crystal & symmetry & functional & result \\
\hline
Ga₂Ir₄CrMg & P4/mmm, tetragonal & r²SCAN & density of states at the Fermi energy including spin-orbit interaction 0.21 per eV per atom \\
Tl$_{2}$Ca$_{4}$O$_{6}$(CO$_{3}$) & Imm2 & r²SCAN & EFG tensor eigenvalue V$_{zz}$ for Tl -39.6 ×10²¹ V/m²; Tl quadrupolar asymmetry parameter η$_{Q}$ 0.12; EFG tensor eigenvalue V$_{zz}$ for C 3.71 ×10²¹ V/m²; C quadrupolar asymmetry parameter η$_{Q}$ 0.07 \\
SrZn$_{6}$Al$_{4}$ & P-6m2 & r²SCAN & CIE L* 91; CIELAB red-green coordinate a* -1; b* value 1; chroma (C*$_{ab}$) 1 \\
K6PbO5 & I4mm & r²SCAN & electron effective mass in the ab plane 0.56 m_0; c-axis electron effective mass 0.57 m_0 \\